Calculated properties

crystal	space group	case	functional	remark	surface energy γ [J/m²]
V3Ir	Fm-3m	(110) facet, 10.5 Å slab	optB88-vdW	doubtful: it includes the strain energy of another functional's geometry	3.0